DFT results

DD-PBE0 + transition-state theory with r²SCAN prefactors run on interstitial H in amorphous In-Ga-Zn oxide (In:Ga:Zn = 10:1:1), 177-atom sample no. 4 (remark: a learned potential made the glass; the activation energy is too high, to judge by measurements) finished: log10 of the defect's diffusivity in cm²/s (charge +1, at 100 °C) = -21.0, log10 of the defect's diffusivity in cm²/s (charge +1, at 200 °C) = -17.1, log10 of the defect's diffusivity in cm²/s (charge +1, at 300 °C) = -14.5, log10 of the defect's diffusivity in cm²/s (charge +1, at 400 °C) = -12.6
HISS + transition-state theory with r²SCAN prefactors run on interstitial H in amorphous In-Ga-Zn oxide (In:Ga:Zn = 5:1:3), mean over samples (remark: a learned potential made the glass; the activation energy is too high, to judge by measurements) finished: log10 of the defect's diffusivity in cm²/s (at 100 °C, Fermi level at the conduction band minimum, with trapping at charge -1) = -20.0, log10 of the defect's diffusivity in cm²/s (at 200 °C, Fermi level at the conduction band minimum, with trapping at charge -1) = -16.0, log10 of the defect's diffusivity in cm²/s (at 300 °C, Fermi level at the conduction band minimum, with trapping at charge -1) = -13.4, log10 of the defect's diffusivity in cm²/s (at 400 °C, Fermi level at the conduction band minimum, with trapping at charge -1) = -11.6
HISS + transition-state theory with r²SCAN prefactors run on a-Ga-Zn-O (Ga:Zn = 1:2) containing an H_i defect, sample #6, 156 atoms (remark: a learned potential made the glass; the activation energy is too high, to judge by measurements) finished: log10 of the defect's diffusivity in cm²/s (charge +1, at 100 °C) = -17.8, log10 of the defect's diffusivity in cm²/s (charge +1, at 200 °C) = -14.2, log10 of the defect's diffusivity in cm²/s (charge +1, at 300 °C) = -11.8
r²SCAN + transition-state theory run on oxygen vacancy in amorphous Ga–Zn–O (Ga:Zn = 5:1), sample #5, 174 atoms (remark: a learned potential made the glass; not checked against measurements; corrected for the glass's own relaxation) finished: log10 of the defect's diffusivity in cm²/s (at 100 °C, Fermi level at the conduction band minimum, with trapping at charge 0) = -24.6, log10 of the defect's diffusivity in cm²/s (at 200 °C, Fermi level at the conduction band minimum, with trapping at charge 0) = -19.5, log10 of the defect's diffusivity in cm²/s (at 300 °C, Fermi level at the conduction band minimum, with trapping at charge 0) = -16.2, log10 of the defect's diffusivity in cm²/s (at 400 °C, Fermi level at the conduction band minimum, with trapping at charge 0) = -13.8
DD-PBE0 + transition-state theory with r²SCAN prefactors run on an O vacancy in amorphous In-Ga oxide (In:Ga = 1:2), 180-atom sample no. 4 (remark: a learned potential made the glass; not checked against measurements; corrected for the glass's own relaxation) finished: log10 of the defect's diffusivity in cm²/s (charge +2, at 100 °C) = -21.6, log10 of the defect's diffusivity in cm²/s (charge +2, at 200 °C) = -17.1, log10 of the defect's diffusivity in cm²/s (charge +2, at 300 °C) = -14.2, log10 of the defect's diffusivity in cm²/s (charge +2, at 400 °C) = -12.2
HSE06 (relaxed in HSE06) + transition-state theory with r²SCAN prefactors run on a-In-Si-O (In:Si = 5:1) containing an H_i defect, averaged over samples (remark: a learned potential made the glass; the activation energy is too high, to judge by measurements on In-Ga-Zn oxides) finished: log10 of the defect's diffusivity in cm²/s (at 100 °C, Fermi level at the conduction band minimum, with trapping at charge -1) = -19.3, log10 of the defect's diffusivity in cm²/s (at 200 °C, Fermi level at the conduction band minimum, with trapping at charge -1) = -15.5, log10 of the defect's diffusivity in cm²/s (at 300 °C, Fermi level at the conduction band minimum, with trapping at charge -1) = -13.0, log10 of the defect's diffusivity in cm²/s (at 400 °C, Fermi level at the conduction band minimum, with trapping at charge -1) = -11.3
DD-PBE0 + transition-state theory with r²SCAN prefactors run on a-In-W-O (In:W = 14:1) containing an H_i defect, sample #5, 156 atoms (remark: a learned potential made the glass; the activation energy is too high, to judge by measurements on In-Ga-Zn oxides) finished: log10 of the defect's diffusivity in cm²/s (charge +1, at 100 °C) = -19.8, log10 of the defect's diffusivity in cm²/s (charge +1, at 200 °C) = -15.8, log10 of the defect's diffusivity in cm²/s (charge +1, at 300 °C) = -13.2, log10 of the defect's diffusivity in cm²/s (charge +1, at 400 °C) = -11.3
r²SCAN + transition-state theory run on interstitial hydrogen in amorphous Ga2O3, sample #3, 180 atoms (remark: a learned potential made the glass; the activation energy is too high, to judge by measurements) finished: log10 of the defect's diffusivity in cm²/s (charge +1, at 100 °C) = -14.2, log10 of the defect's diffusivity in cm²/s (charge +1, at 200 °C) = -11.6, log10 of the defect's diffusivity in cm²/s (charge +1, at 300 °C) = -10.0, log10 of the defect's diffusivity in cm²/s (charge +1, at 400 °C) = -8.8
HSE06 + transition-state theory with r²SCAN prefactors run on interstitial H in amorphous In-W oxide (In:W = 5:1), 165-atom sample no. 3 (remark: a learned potential made the glass; the activation energy is too high, to judge by measurements on In-Ga-Zn oxides) finished: log10 of the defect's diffusivity in cm²/s (at 100 °C, Fermi level at the conduction band minimum, with trapping at charge -1) = -16.8, log10 of the defect's diffusivity in cm²/s (at 200 °C, Fermi level at the conduction band minimum, with trapping at charge -1) = -13.5, log10 of the defect's diffusivity in cm²/s (at 300 °C, Fermi level at the conduction band minimum, with trapping at charge -1) = -11.5, log10 of the defect's diffusivity in cm²/s (at 400 °C, Fermi level at the conduction band minimum, with trapping at charge -1) = -10.1
DD-PBE0 + transition-state theory with r²SCAN prefactors run on an O vacancy in amorphous In-Ga-Zn oxide (In:Ga:Zn = 1:1:2), 162-atom sample no. 4 (remark: a learned potential made the glass; not checked against measurements; corrected for the glass's own relaxation) finished: log10 of the defect's diffusivity in cm²/s (charge +2, at 100 °C) = -18.0, log10 of the defect's diffusivity in cm²/s (charge +2, at 200 °C) = -14.7, log10 of the defect's diffusivity in cm²/s (charge +2, at 300 °C) = -12.5, log10 of the defect's diffusivity in cm²/s (charge +2, at 400 °C) = -10.9
HISS + transition-state theory with r²SCAN prefactors run on oxygen vacancy in amorphous In–Zn–O (In:Zn = 1:2), sample #5, 156 atoms (remark: a learned potential made the glass; not checked against measurements; corrected for the glass's own relaxation) finished: log10 of the defect's diffusivity in cm²/s (charge +2, at 100 °C) = -23.5, log10 of the defect's diffusivity in cm²/s (charge +2, at 200 °C) = -18.4, log10 of the defect's diffusivity in cm²/s (charge +2, at 300 °C) = -15.1, log10 of the defect's diffusivity in cm²/s (charge +2, at 400 °C) = -12.7
r²SCAN + transition-state theory run on an O vacancy in amorphous InGaZnO4 (cooled at 270 K/ps), 168-atom sample no. 2 (remark: a learned potential made the glass; not checked against measurements; corrected for the glass's own relaxation) finished: log10 of the defect's diffusivity in cm²/s (charge +2, at 100 °C) = -18.3, log10 of the defect's diffusivity in cm²/s (charge +2, at 200 °C) = -14.5, log10 of the defect's diffusivity in cm²/s (charge +2, at 300 °C) = -12.1
DD-PBE0 + transition-state theory with r²SCAN prefactors run on a-In-Mg-O (In:Mg = 5:1) containing an H_i defect, sample #6, 145 atoms (remark: a learned potential made the glass; the activation energy is too high, to judge by measurements on In-Ga-Zn oxides) finished: log10 of the defect's diffusivity in cm²/s (charge +1, at 100 °C) = -21.9, log10 of the defect's diffusivity in cm²/s (charge +1, at 200 °C) = -17.6, log10 of the defect's diffusivity in cm²/s (charge +1, at 300 °C) = -14.7, log10 of the defect's diffusivity in cm²/s (charge +1, at 400 °C) = -12.7
HISS + transition-state theory with r²SCAN prefactors run on V_O defect in amorphous In-Ga-Zn oxide, In/Ga/Zn = 1/3/6, sample #8, 154 atoms (remark: a learned potential made the glass; not checked against measurements) finished: log10 of the defect's diffusivity in cm²/s (at 100 °C, Fermi level at the conduction band minimum, with trapping at charge 0) = -24.7, log10 of the defect's diffusivity in cm²/s (at 200 °C, Fermi level at the conduction band minimum, with trapping at charge 0) = -19.7, log10 of the defect's diffusivity in cm²/s (at 300 °C, Fermi level at the conduction band minimum, with trapping at charge 0) = -16.5, log10 of the defect's diffusivity in cm²/s (at 400 °C, Fermi level at the conduction band minimum, with trapping at charge 0) = -14.2
HSE06 (relaxed in HSE06) + transition-state theory with r²SCAN prefactors run on interstitial H in amorphous In-Ga oxide (In:Ga = 1:5), 180-atom sample no. 1 (remark: a learned potential made the glass; the activation energy is too high, to judge by measurements) finished: log10 of the defect's diffusivity in cm²/s (at 100 °C, Fermi level at the conduction band minimum, with trapping at charge -1) = -20.0
r²SCAN + transition-state theory run on a-Sn-Zn-O (Sn:Zn = 1:2) containing an H_i defect, sample #5, 154 atoms (remark: a learned potential made the glass; the activation energy is too high, to judge by measurements on In-Ga-Zn oxides) finished: log10 of the defect's diffusivity in cm²/s (at 100 °C, Fermi level at the conduction band minimum, with trapping at charge -1) = -14.7, log10 of the defect's diffusivity in cm²/s (at 200 °C, Fermi level at the conduction band minimum, with trapping at charge -1) = -11.9, log10 of the defect's diffusivity in cm²/s (at 300 °C, Fermi level at the conduction band minimum, with trapping at charge -1) = -10.1, log10 of the defect's diffusivity in cm²/s (at 400 °C, Fermi level at the conduction band minimum, with trapping at charge -1) = -8.9
HSE06 + transition-state theory with r²SCAN prefactors run on a-Sn-Zn-O (Sn:Zn = 1:1) containing an H_i defect, sample #4, 155 atoms (remark: a learned potential made the glass; the activation energy is too high, to judge by measurements on In-Ga-Zn oxides) finished: log10 of the defect's diffusivity in cm²/s (at 200 °C, Fermi level at the conduction band minimum, with trapping at charge -1) = -14.5
HISS + transition-state theory with r²SCAN prefactors run on interstitial H in amorphous In-Si-Zn oxide (In:Si:Zn = 3:1:2), mean over samples (remark: a learned potential made the glass; the activation energy is too high, to judge by measurements on In-Ga-Zn oxides) finished: log10 of the defect's diffusivity in cm²/s (charge +1, at 100 °C) = -18.2, log10 of the defect's diffusivity in cm²/s (charge +1, at 200 °C) = -14.6, log10 of the defect's diffusivity in cm²/s (charge +1, at 300 °C) = -12.3, log10 of the defect's diffusivity in cm²/s (charge +1, at 400 °C) = -10.7
HSE06 + transition-state theory with r²SCAN prefactors run on H interstitial in amorphous In-Sn-Zn-O (In:Sn:Zn = 4:1:1), sample #6, 150 atoms (remark: a learned potential made the glass; the activation energy is too high, to judge by measurements on In-Ga-Zn oxides) finished: log10 of the defect's diffusivity in cm²/s (charge +1, at 100 °C) = -20.0, log10 of the defect's diffusivity in cm²/s (charge +1, at 200 °C) = -16.0, log10 of the defect's diffusivity in cm²/s (charge +1, at 300 °C) = -13.4, log10 of the defect's diffusivity in cm²/s (charge +1, at 400 °C) = -11.6
HSE06 + transition-state theory with r²SCAN prefactors run on H in an interstitial position in amorphous In-Ga-Sn-Zn oxide (In:Ga:Sn:Zn = 2:1:1:2), sample #4, 145 atoms (remark: a learned potential made the glass; the activation energy is too high, to judge by measurements on In-Ga-Zn oxides) finished: log10 of the defect's diffusivity in cm²/s (charge +1, at 100 °C) = -18.4, log10 of the defect's diffusivity in cm²/s (charge +1, at 200 °C) = -14.8, log10 of the defect's diffusivity in cm²/s (charge +1, at 300 °C) = -12.5, log10 of the defect's diffusivity in cm²/s (charge +1, at 400 °C) = -10.8
r²SCAN + transition-state theory run on H interstitial in amorphous In-Ga-Zn-O (In:Ga:Zn = 5:1:6), averaged over samples (remark: a learned potential made the glass; the activation energy is too high, to judge by measurements) finished: log10 of the defect's diffusivity in cm²/s (at 100 °C, Fermi level at the conduction band minimum, with trapping at charge -1) = -15.5
HISS + transition-state theory with r²SCAN prefactors run on a-Ga-Zn-O (Ga:Zn = 1:1) containing an H_i defect, averaged over samples (remark: a learned potential made the glass; the activation energy is too high, to judge by measurements) finished: log10 of the defect's diffusivity in cm²/s (at 100 °C, Fermi level at the conduction band minimum, with trapping at charge -1) = -24.1, log10 of the defect's diffusivity in cm²/s (at 200 °C, Fermi level at the conduction band minimum, with trapping at charge -1) = -19.2, log10 of the defect's diffusivity in cm²/s (at 300 °C, Fermi level at the conduction band minimum, with trapping at charge -1) = -16.0
r²SCAN + transition-state theory run on a-In-Zn-O (In:Zn = 5:1) containing an H_i defect, sample #7, 174 atoms (remark: a learned potential made the glass; the activation energy is too high, to judge by measurements) finished: log10 of the defect's diffusivity in cm²/s (charge +1, at 200 °C) = -13.7, log10 of the defect's diffusivity in cm²/s (charge +1, at 300 °C) = -11.7, log10 of the defect's diffusivity in cm²/s (charge +1, at 400 °C) = -10.2
DD-PBE0 + transition-state theory with r²SCAN prefactors run on interstitial H in amorphous In-Ga-Zn oxide (In:Ga:Zn = 3:2:1), 174-atom sample no. 1 (remark: a learned potential made the glass; the activation energy is too high, to judge by measurements) finished: log10 of the defect's diffusivity in cm²/s (charge +1, at 100 °C) = -16.7, log10 of the defect's diffusivity in cm²/s (charge +1, at 200 °C) = -13.6, log10 of the defect's diffusivity in cm²/s (charge +1, at 300 °C) = -11.6, log10 of the defect's diffusivity in cm²/s (charge +1, at 400 °C) = -10.2